When H interstitial in the interfacial region of HfO2 on Ga-terminated (001) GaAs (0.1 Å into the GaAs from interface 2, the lower cation-terminated (001) face of GaAs against HfO2, bonded to 1 O at charge +1, bonded to 1 Ga + 1 Hf at charge -1) is calculated with TASK (remark: one site in one model; the same calculation in HSE06 missed its lab check), the thermodynamic charge-state transition energy (+1/-1) from the valence band top of GaAs is 0.89 eV.
We ran HISS on gallium on the arsenic site near the Al2O3/GaAs(001) interface (As-terminated GaAs) (1.5 Å into the GaAs from interface 2, the lower As-terminated (001) face of GaAs against Al2O3, at a site bonded to 1 Al + 1 As + 2 Ga) (remark: one site in one model; the same calculation in HSE06 missed its lab check) and found that its thermodynamic charge-state transition energy (-1/-2) from the valence band top of GaAs is 1.04 eV.